First-principles data

H-modified Mo(110) (14.3 H nm⁻² added to the bare surface), recoil ejection of H from the surface, single trajectory, topmost H bonded to 3 Mo atoms of the slab and given 3.303 eV of kinetic energy along the outward normal, 0.84 nm² supercell, T = 0 K | r2SCAN molecular dynamics | force pulling the H back (at 2.2 fs) 1.78 eV/Å | force pulling the H back (at 4.77 fs) 2.07 eV/Å | force pulling the H back (at 8.28 fs) 1.68 eV/Å | force pulling the H back (at 12.55 fs) 0.57 eV/Å | force pulling the H back (at 21.03 fs) 0.19 eV/Å
clean MgO(100), ordered monolayer of the sulfonic acid C4H10O3S (R-SO3H → RSO3* + H*, R = butyl, H* on a surface anion), molecular coverage 3.79 nm⁻², 1 per periodic cell | r2SCAN+rVV10 on rev-vdW-DF2 geometries (remark: this kind of calculation missed its lab check; such changes were mostly too negative) | change in work function on coating (the step in the vacuum level, with no band bending) 2.01 eV
a-InGaO (In:Ga = 1:2), O atom (bonded to 1 In and 2 Ga; 3.44 Å from the defect) at an O vacancy (charge 0; the missing O was bonded to 3 In and 1 Ga; nearest metals Ga at 1.8 Å, In at 2.0 Å, In at 2.0 Å, In at 2.8 Å and In at 3.6 Å) | DFT-r2SCAN (remark: such values missed their lab check; a learned potential made the glass) | quadrupole coupling C_Q of ¹⁷O 4.40 MHz | field-gradient asymmetry η 0.46
a shorted capacitor of polar (Pca21) Hf0.5Zr0.5O2 (111) between Ir(111) electrodes, 6 cation planes thick, ordered alloy, fcc Ir strained to fit the film, abrupt single-domain model, polarization counted from cubic fluorite, polarized from bottom to top, with one O vacancy just above cation plane 4 from the bottom (by its place in the cubic fluorite), on a site that is threefold in the bulk, one per 45 Å², neutral cell, planes counted from the interface that the polarization points away from | r2SCAN+rVV10 (remark: not checked against measurements; the defect may be spread over several sites) | density of states at the Fermi level in cation plane 1 0.062 per eV per cation | density of states at the Fermi level in cation plane 2 0.0033 per eV per cation | density of states at the Fermi level in cation plane 3 0.00016 per eV per cation | density of states at the Fermi level in cation plane 4 0.00018 per eV per cation | density of states at the Fermi level in cation plane 5 0.0037 per eV per cation | density of states at the Fermi level in cation plane 6 0.068 per eV per cation
elemental silicon (Si), Au-Ge pair (Au_Si–Ge_Si), charge +1, spin 1, about Cs symmetry, nucleus: Si with 4 Si at 2.34 to 2.36 Å, 3.88 Å from the atom with the most spin, mean of 2 alike | PBEsol on HSE06 geometries (remark: the ground state is unsure) | net spin on the atom (in its Voronoi cell) 0.040 electrons
hydroxylated α-cristobalite SiO2(101) (single silanols, 4.9 OH/nm²), reaction B-O-H* + TiCl4 → B-O-TiCl3* + HCl (next cycle's ligand exchange; following O-H* + BCl3 → O-BCl2* + HCl and then O-BCl2* + H2O → O-BCl(OH)* + HCl and then O-BCl(OH)* + H2O → O-B(OH)2* + HCl; the grafted B is bonded to one O of the surface), A_cell = 1.63 nm² | transition-state theory on r2SCAN+rVV10 (remark: this method missed its lab check on barriers) | log10 of the rate of crossing the barrier in s⁻¹ (from the gas at 1 Torr, per free site, 100 °C) -0.5 | log10 of the rate of crossing the barrier in s⁻¹ (from the gas at 1 Torr, per free site, 200 °C) -0.3 | log10 of the rate of crossing the barrier in s⁻¹ (from the gas at 1 Torr, per free site, 300 °C) -0.1 | log10 of the rate of crossing the barrier in s⁻¹ (from the gas at 1 Torr, per free site, 400 °C) 0.1 | log10 of the rate constant of crossing the barrier in s⁻¹ (from the adsorbed state, 100 °C) 3.4 | log10 of the rate constant of crossing the barrier in s⁻¹ (from the adsorbed state, 200 °C) 5.5
Sn diffusion along the coincidence interface of Cu(111) with Ta-terminated trigonal Ta2N(0001), matched at 13:9 surface cells, rotated by 13.9°, Ta2N strained by -1.2% and -1.2% | RPBE (remark: the same calculation in r2SCAN missed its lab check; an idealized interface) | segregation energy from its most stable site in bulk Cu (negative if bound) -0.47 eV
MgAl2O4 spinel (Fd-3m), Ti on Al's site | r2SCAN with HSE06 band edges (remark: this method missed its lab check) | highest stable charge 1 e | lowest stable charge -1 e
uncovered (0001) face of ruthenium, band of the C-C stretch of CH bonded to two C and Ru (the 3rd highest in wavenumber of 5 such; one mode per cell) at the reacting site after the step RuCp2 → Ru(C5H5)* + C5H5*, 1.0 nm² per periodic cell | DFT-PBEsol (remark: such values missed their lab check in r2SCAN+rVV10; the product may have lower forms) | harmonic wavenumber 1115 cm-1
fluorinated ZnO(10-10) surface of wurtzite, 11.9 F per nm², C atom (in C5H7O2; bonded to 3 H and C; one of 2 alike) of reacted acetylacetone (enol) (split into C5H7O2 (on Zn) and H (on O)), coverage 0.75 × 10¹⁴ cm⁻² | r2SCAN on r2SCAN+rVV10 geometries (remark: the surface is metastable, as it has a lower form; other products may be lower) | Bader charge of C (ground state) 0.03 e | Bader charge of C (with the core hole, counting its charge) -1.12 e | adsorbate's gain of Bader electrons with the core hole (which overstates the charge transfer) 0.13 | range of the initial-state C 1s shifts over the like atoms (highest less lowest) 0.09 eV
supported Pt_4 cluster on NH2- and NH-covered β-Si3N4(10-10) (4.5 and 4.5 per nm², respectively), most stable structure located, not reacted with the substrate | rev-vdW-DF2 (remark: the same calculation in r2SCAN+rVV10 missed its lab check; an atom lies within the surface; rests on an intact structure that is metastable against reacting with the surface) | binding energy per atom against isolated adatoms (positive if bound) 1.28 eV
Ge-doped GaSb (F-43m, 2.7×10²⁰ cm⁻³, 1.56% of Sb sites substituted), periodically repeated neutral impurity, at the pure host's r2SCAN+rVV10 lattice constants, SOC not included | LAK on r2SCAN geometries (remark: the same calculation in HSE06 missed its lab check) | theoretical change in the band gap on doping (between the host-like band edges) -0.022 eV
ferroelectric orthorhombic hafnium dioxide, N-Zr pair (N_O–Zr_Hf), charge 0, spin 1/2, on the O site with 3 Hf at a mean 2.10 Å, about C1 symmetry, nucleus: N with 2 Hf at 2.10 to 2.18 Å and 1 Zr at 2.19 Å, part of the defect and with the most spin | DFT-HSE06 (remark: the electron may be partly the host's own) | isotropic ¹⁴N hyperfine coupling a 18.6 MHz | axial ¹⁴N hyperfine coupling b (A∥ = a + 2b) 37.0 MHz | quadrupole coupling eQVzz/h of ¹⁴N 6.08 MHz | field-gradient asymmetry η 0.15 | net spin on the atom (in its Voronoi cell) 0.842 electrons | net s spin on the atom (in its PAW sphere) 0.017 electrons
HfO2:Be (Pca2₁, 3.12% cation-site substitution, 1.56% of O sites vacant for charge balance), (111) epitaxial film, biaxial strain of -2%, alloy modelled by one Hf31BeO63 SQS, spatially uniform switching via a tetragonal structure | DFT (LDA) (remark: the same calculation in r2SCAN+rVV10 missed its lab check; the tetragonal structure is distorted; real films switch at far lower fields) | intrinsic coercive field from the path's steepest slope (forward) 14.5 MV/cm | intrinsic coercive field from the path's steepest slope (backward) 15.4 MV/cm
gas-phase dissociation CoF(iPr-amd)⁻ → CoF⁻ + iPr-amd, iPr-amd: N,N'-diisopropylacetamidinato | ωB97M-V//ωB97X-D3(BJ) (remark: not checked against measurements) | dissociation energy at 0 K 3.36 eV
Ir(111) surface with a 1/4 ML (2×2) oxygen overlayer in fcc hollow sites, Cr atom (in C4CrO4; bonded to 4 C, and to 3 Ir of the surface) of reacted Cr(CO)6 (split into C4CrO4 (on Ir), CO2 (with O from the slab, with no bond to the surface) and CO (on Ir)), coverage 0.98 × 10¹⁴ cm⁻² | RPBE ΔSCF on r2SCAN+rVV10 geometries (remark: not checked against measurements; other products may be lower; less sure for a transition metal in a compound) | core-level Cr 2p3/2 binding-energy shift (relative to Cr bonded to 6 C in gaseous Cr(CO)6, after adding the adsorbate-free surface's work function) -2.01 eV
a 4-atom Pt cluster on bare NiAl(110), unreacted with the surface | r2SCAN+rVV10 (remark: this method missed its lab check; a larger cell may hold a lower, longer shape) | energy of the heaped or upright form less the flat-lying form 1.37 eV
antiferroelectric lead zirconium oxide, B-on-Zr substitution (B_Zr), using elemental reference phases for the atomic chemical potentials | r2SCAN with HSE06 band edges (remark: not checked against measurements) | formation energy with Fermi level in mid gap 5.03 eV | most stable charge with Fermi level in mid gap -1 e
amorphous mixed oxide of indium, gallium and zinc in the atomic proportions 10:1:1, Ga atom (bonded to 4 O; 3.91 Å from the defect) at an O vacancy (charge +2; the missing O was bonded to 4 In; nearest metals In at 2.2 Å, In at 2.4 Å, In at 2.7 Å, In at 2.8 Å and In at 3.5 Å) | DFT-r2SCAN (remark: such values missed their lab check; a learned potential made the glass) | quadrupole coupling C_Q of ⁷¹Ga -15.9 MHz | field-gradient asymmetry η 0.46
gallium(III) nitride (GaN), Mg-Mn pair (Mg_Ga–Mn_Ga), charge -1, spin 2, about Cs symmetry, nucleus: Ga with 4 N at 1.92 to 1.96 Å, 3.21 Å from the atom with the most spin, mean of 2 alike | DFT-HSE06 | quadrupole coupling eQVzz/h of ⁶⁹Ga -10.9 MHz | field-gradient asymmetry η 0.16 | net spin on the atom (in its Voronoi cell) 0.007 electrons | net s spin on the atom (in its PAW sphere) 0.002 electrons | net p spin on the atom (in its PAW sphere) 0.003 electrons | net d spin on the atom (in its PAW sphere) 0.002 electrons
wolfram (W) (Im-3m, #229), F randomly substituted for W, concentration of 6.0 per 100 host sites | LDA on PBEsol geometries (remark: many defects may have changed form on relaxing) | density of states at the Fermi level 0.49 states/(eV atom)
amorphous mixed oxide of indium, gallium and zinc in the atomic proportions 1:3:2, O atom (bonded to 2 Ga and 1 Zn at 1.84 to 1.90 Å), undefected host, quenched structure no. 8 | DFT-r2SCAN (remark: such values missed their lab check; a learned potential made the glass) | quadrupole coupling C_Q of ¹⁷O 5.77 MHz | field-gradient asymmetry η 0.28
clean m-ZrO2(-111), C atom (bonded to 3 H and C; 2.3 Å above the adsorbate-free surface's top heavy atom) of intact adsorbed AlEt3, coverage 0.75 × 10¹⁴ cm⁻² | r2SCAN+rVV10 | bond length C-H 1.10 Å | bond length C-C 1.54 Å
formation of cyclo[C(CCH3)CHCHCHCH]* and H* from cyclo[C(CHCH3)CHCHCHCH]* on the CoSi2(110) facet with Co/Si termination | harmonic transition-state theory on r2SCAN+rVV10//rev-vdW-DF2 (remark: the same calculation in rev-vdW-DF2 missed its lab check on barriers) | log10 of the forward rate constant in s⁻¹ (200 °C) 4.1 | log10 of the forward rate constant in s⁻¹ (300 °C) 5.8 | log10 of the forward rate constant in s⁻¹ (400 °C) 7.1 | log10 of the reaction probability per collision from the gas (300 °C) 0.0